DFT results

DFT (LDA) gives tetragonal CoNiP₂ (space group #123) a theoretical density of 6.885 g cm⁻³, an average distance from each atom to its closest neighbor of 2.401 Å, a unit cell dimension a of 2.792 Å, a cell parameter along the c axis of 5.555 Å and a P-site bond length averaged over the 14 nearest neighbours of 2.574 Å.